| formula | system | theory | remark | result |
|---|---|---|---|---|
| amorphous Ga-Zn oxide (Ga:Zn = 1:5) | O atom (bonded to 4 Zn at 1.96 to 2.00 Å) (the higher in coupling of 2 such), defect-free, quenched sample 4 | LAK on r²SCAN geometries | such values missed their lab check; a learned potential made the glass; the sign means little, as η is near 1 | NQCC C_Q for ¹⁷O -1.48 MHz |
| a-InGaZnO (In:Ga:Zn = 2:1:3) | O atom (bonded to 1 In, 1 Ga and 1 Zn; 3.21 Å from the defect) at an O vacancy holding one H (charge -1; as H on metal; the missing O was bonded to 1 Ga and 3 Zn; nearest metals Ga at 1.8 Å, Zn at 1.9 Å, Zn at 2.5 Å, Zn at 2.9 Å and Zn at 3.3 Å) | r2SCAN meta-GGA | such values missed their lab check; a learned potential made the glass; it may ionize in a larger cell; metals trap two of the electrons, and in HSE06 such forms are almost never as stable as charge +1 | NQCC C_Q for ¹⁷O 5.19 MHz; asymmetry ηQ of the quadrupole coupling tensor 0.49 |
| In-Zn-O in the amorphous phase (In:Zn at. ratio 1:1) | O atom (bonded to 2 In and 2 Zn; 3.35 Å from the defect) (the higher in coupling of 2 such) at an O vacancy (charge 0; the missing O was bonded to 1 In and 2 Zn; nearest metals Zn at 1.7 Å, In at 1.8 Å, Zn at 2.3 Å, Zn at 3.4 Å and Zn at 3.5 Å) | LAK on r²SCAN geometries | such values missed their lab check; a learned potential made the glass; the structure isn't a minimum in HSE06 | NQCC C_Q for ¹⁷O 2.56 MHz |
| In-Ga-O in the amorphous phase (In:Ga at. ratio 3:1) | O atom (bonded to 3 In; to 4 In without the defect; 2.70 Å from the defect) at an O vacancy holding one H (charge +1; as H on metal; the missing O was bonded to 3 In and 1 Ga; nearest metals In at 2.0 Å, In at 2.1 Å, Ga at 2.1 Å, In at 2.7 Å and Ga at 3.7 Å) | LAK on r²SCAN geometries | such values missed their lab check; a learned potential made the glass | NQCC C_Q for ¹⁷O 6.11 MHz |
| Ga-Zn-O in the amorphous phase (Ga:Zn at. ratio 1:1) | O atom (bonded to 2 Ga and 2 Zn at 1.92 to 2.11 Å), pristine, quenched model 6 | r²SCAN with semicore states | such values missed their lab check; a learned potential made the glass | NQCC C_Q for ¹⁷O 1.97 MHz |
| amorphous In-Ga-Zn oxide (In:Ga:Zn = 2:3:1) | O atom (bonded to 1 In and 2 Ga; 3.69 Å from the defect) at interstitial H (charge +1; as a hydroxyl; nearest metals Ga at 2.4 Å, Ga at 2.7 Å, Ga at 2.7 Å, Ga at 3.4 Å and In at 3.5 Å) | HSE06 on r²SCAN geometries | such values missed their lab check; a learned potential made the glass; the sign means little, as η is near 1 | NQCC C_Q for ¹⁷O 4.50 MHz |
| a-InGaZnO (In:Ga:Zn = 5:1:6) | O atom (bonded to 2 In and 2 Zn; to 1 In and 3 Zn without the defect; 2.81 Å from the defect) at an O vacancy (charge 0; the missing O was bonded to 1 In and 2 Zn; nearest metals In at 1.3 Å, Zn at 1.7 Å, Zn at 2.7 Å, Zn at 2.8 Å and Zn at 3.2 Å) | LAK on r²SCAN geometries | such values missed their lab check; a learned potential made the glass; includes a lasting rearrangement of the glass | NQCC C_Q for ¹⁷O -1.45 MHz |
| amorphous In-Ga-Zn oxide (In:Ga:Zn = 10:1:1) | O atom (bonded to 4 In; 3.31 Å from the defect) at an O vacancy holding one H (charge +1; as H on metal; the missing O was bonded to 2 Ga and 1 Zn; nearest metals Ga at 1.8 Å, Zn at 1.9 Å, Ga at 2.8 Å, Ga at 3.2 Å and In at 3.5 Å) | r2SCAN meta-GGA | such values missed their lab check; a learned potential made the glass | NQCC C_Q for ¹⁷O 1.94 MHz; asymmetry ηQ of the quadrupole coupling tensor 0.64 |
| amorphous In-Ga-Zn oxide (In:Ga:Zn = 1:4:1) | O atom (bonded to 2 In, 1 Ga and 1 Zn at 1.96 to 2.23 Å), defect-free, quenched sample 8 | LAK on r²SCAN geometries | such values missed their lab check; a learned potential made the glass | NQCC C_Q for ¹⁷O 1.82 MHz |
| a-InGaZnO (In:Ga:Zn = 3:2:1) | O atom (bonded to 3 In and 1 Ga; 2.84 Å from the defect) at an O vacancy holding two H (charge +2; as one H on metal and a hydroxyl; the missing O was bonded to 3 In and 1 Ga; nearest metals In at 2.1 Å, In at 2.2 Å, Ga at 2.4 Å, In at 2.4 Å and Ga at 3.7 Å) | HSE06 on r²SCAN geometries | such values missed their lab check; a learned potential made the glass | NQCC C_Q for ¹⁷O -1.55 MHz |
| am-Ga₂O₃ | O atom (bonded to 3 Ga at 1.85 to 1.93 Å) (the higher in coupling of 2 such), pristine, quenched model 6 | LAK on r²SCAN geometries | such values missed their lab check; a learned potential made the glass | NQCC C_Q for ¹⁷O 4.79 MHz |
| amorphous In-Ga-Zn oxide (In:Ga:Zn = 1:1:4) | O atom (bonded to 4 Zn; 3.10 Å from the defect) at an O vacancy holding one H (charge +1; as H on metal; the missing O was bonded to 1 In and 2 Zn; nearest metals Zn at 1.7 Å, Zn at 1.7 Å, Zn at 2.8 Å, In at 3.0 Å and In at 3.3 Å) | LAK on r²SCAN geometries | such values missed their lab check; a learned potential made the glass; includes a lasting rearrangement of the glass | NQCC C_Q for ¹⁷O -0.79 MHz |
| a-InGaZnO (In:Ga:Zn = 1:3:6) | O atom (neighbours Ga at 1.88 Å (which has 5 O), Zn at 1.88 Å (4 O), Zn at 1.92 Å (4 O); 3.15 Å from the defect) at interstitial H (charge -1; as H on metal; nearest metals Zn at 1.6 Å, Zn at 1.9 Å, Zn at 2.7 Å, Ga at 2.9 Å and Zn at 3.3 Å) | r2SCAN meta-GGA | such values missed their lab check; a learned potential made the glass; usually not the lowest form at this charge; includes a lasting rearrangement of the glass | NQCC C_Q for ¹⁷O 5.79 MHz; asymmetry ηQ of the quadrupole coupling tensor 0.09 |
| In-Zn-O in the amorphous phase (In:Zn at. ratio 1:3) | O atom (bonded to 1 In and 3 Zn; 3.68 Å from the defect) at interstitial H (charge +1; as a hydroxyl; nearest metals Zn at 2.3 Å, Zn at 2.5 Å, In at 2.6 Å, In at 2.9 Å and Zn at 2.9 Å) | LAK on r²SCAN geometries | such values missed their lab check; a learned potential made the glass; includes a lasting rearrangement of the glass | NQCC C_Q for ¹⁷O 3.33 MHz |
| a-InGaZnO (In:Ga:Zn = 3:1:1) | O atom (bonded to 3 In and 1 Ga at 2.06 to 2.32 Å), pristine, quenched model 5 | r²SCAN with semicore states | such values missed their lab check; a learned potential made the glass | NQCC C_Q for ¹⁷O -1.37 MHz |
| In-Ga-O in the amorphous phase (In:Ga at. ratio 2:1) | O atom (bonded to 2 In and 1 Ga; 3.75 Å from the defect) at interstitial H (charge +1; as a hydroxyl; nearest metals Ga at 2.2 Å, Ga at 2.5 Å, In at 2.7 Å, In at 2.8 Å and Ga at 2.8 Å) | HSE06 on r²SCAN geometries | such values missed their lab check; a learned potential made the glass | NQCC C_Q for ¹⁷O 5.33 MHz |
| In-Zn-O in the amorphous phase (In:Zn at. ratio 1:5) | O atom (bonded to 4 Zn; 2.75 Å from the defect) at an O vacancy with one H 2.7 Å away (charge -1; as H on metal; the missing O was bonded to 4 Zn; the metals nearest to the vacant site are Zn at 1.6 Å, Zn at 1.7 Å, Zn at 1.7 Å, Zn at 2.8 Å and Zn at 3.1 Å) | LAK on r²SCAN geometries | such values missed their lab check; a learned potential made the glass; metals trap two of the electrons, and in HSE06 such forms are almost never as stable as charge +1; the sign means little, as η is near 1 | NQCC C_Q for ¹⁷O 0.91 MHz |
| amorphous In-Ga oxide (In:Ga = 1:1) | O atom (bonded to 3 Ga; 3.78 Å from the defect) at interstitial H (charge +1; as a hydroxyl; nearest metals Ga at 2.4 Å, Ga at 2.4 Å, In at 2.8 Å, In at 2.9 Å and Ga at 3.0 Å) | LAK on r²SCAN geometries | such values missed their lab check; a learned potential made the glass; includes a lasting rearrangement of the glass | NQCC C_Q for ¹⁷O 5.04 MHz |
| amorphous Ga-Zn oxide (Ga:Zn = 5:1) | O atom (bonded to 2 Ga and 1 Zn; 3.84 Å from the defect) at interstitial H (charge +1; as a hydroxyl; nearest metals Ga at 2.4 Å, Ga at 2.4 Å, Ga at 2.8 Å, Zn at 2.9 Å and Ga at 3.0 Å) | HSE06 on r²SCAN geometries | such values missed their lab check; a learned potential made the glass | NQCC C_Q for ¹⁷O 5.52 MHz |
| In-Zn-O in the amorphous phase (In:Zn at. ratio 2:1) | O atom (bonded to 2 In and 2 Zn at 1.95 to 2.24 Å), pristine, quenched model 8 | LAK on r²SCAN geometries | such values missed their lab check; a learned potential made the glass | NQCC C_Q for ¹⁷O 1.70 MHz |
| InGaZnO₄ quenched into the amorphous state at 270 K ps⁻¹ | O atom (bonded to 1 In, 1 Ga and 2 Zn; 3.82 Å from the defect) at interstitial H (charge +1; as a hydroxyl; nearest metals Ga at 2.4 Å, Zn at 2.5 Å, Ga at 3.2 Å, Ga at 3.3 Å and In at 3.4 Å) | r2SCAN meta-GGA | such values missed their lab check; a learned potential made the glass | NQCC C_Q for ¹⁷O 2.44 MHz; asymmetry ηQ of the quadrupole coupling tensor 0.77 |
| In-Zn-O in the amorphous phase (In:Zn at. ratio 1:2) | O atom (bonded to 1 In and 3 Zn at 1.91 to 2.26 Å), pristine, quenched model 5 | r²SCAN with semicore states | such values missed their lab check; a learned potential made the glass | NQCC C_Q for ¹⁷O -1.52 MHz |
| In-Ga-O in the amorphous phase (In:Ga at. ratio 1:5) | O atom (bonded to 3 Ga; 3.61 Å from the defect) at an O vacancy holding one H (charge +1; as H on metal; the missing O was bonded to 1 In and 2 Ga; nearest metals Ga at 2.0 Å, In at 2.1 Å, Ga at 3.0 Å, Ga at 3.1 Å and Ga at 3.6 Å) | LAK on r²SCAN geometries | such values missed their lab check; a learned potential made the glass | NQCC C_Q for ¹⁷O 5.15 MHz |
| a-InGaZnO (In:Ga:Zn = 1:2:1) | O atom (bonded to 2 In, 1 Ga and 1 Zn at 1.97 to 2.17 Å), pristine, quenched model 8 | LAK on r²SCAN geometries | such values missed their lab check; a learned potential made the glass | NQCC C_Q for ¹⁷O 2.33 MHz |